Calculated properties

* m-ZrO₂, Zr interstitial, charge -1, spin 1/2, about C1 symmetry, nucleus: Zr with 7 O at 2.10 to 2.36 Å and 1 Zr at 2.63 Å, 5.11 Å from the atom with the most spin: HSE06 hybrid DFT (remark: hardly checked against measurements for such a metal; much of the isotropic part may be the PAW potential's error; the isotropic part is numerically unsure by about 3 MHz; the orbital term is left out, and may be large; the isotropic part lacks core polarization) isotropic hyperfine parameter a for zirconium-91 26.3 MHz
* ZrHfO₄ [Pc, No. 7], F-on-O substitution next to an interstitial H atom, polar orthorhombic phase, Hf and Zr in alternate (001) planes, charge -1, spin 1/2, on the O site with 1 Hf and 2 Zr at a mean 2.11 Å, about C1 symmetry, nucleus: Zr with 6 O at 2.12 to 2.48 Å, 1 F at 2.15 Å and 1 H at 2.16 Å, with the most spin: PBEsol on HSE06 geometries (remark: hardly checked against measurements for such a metal; this charge is never the stable one; much of the isotropic part may be the PAW potential's error; the isotropic part is numerically unsure by about 3 MHz; the orbital term is left out, and may be large; the isotropic part lacks core polarization) isotropic hyperfine parameter a for zirconium-91 10.4 MHz